First-principles data

## BaSiV$_{2}$O$_{8}$ in P$\bar{3}$m1, trigonal
HSE results
calculated direct band gap: 4.467 eV

## SiC in P3m1, trigonal, (11$\bar{2}$0) in-plane biaxial strain of -2%
HSE results
calculated direct band gap: 3.798 eV
directionally averaged hole effective mass (harmonic mean): 0.532 m0
experiment: unstrained SiC (3C, F-43m): smallest direct gap 6.0 eV (298 K); unstrained SiC (phase not stated): hole mass 1 m_e (mean value)

## CuLaBaS$_{2}$Se in Cmcm, orthorhombic, +3% biaxial strain in (100), no Poisson relaxation
HSE results
calculated direct band gap: 2.218 eV

## ordered In$_{0.25}$Al$_{0.75}$P in Amm2, orthorhombic, (100) in-plane biaxial strain of -2%
GW (G0W0 from LDA) results
calculated direct band gap: 2.086 eV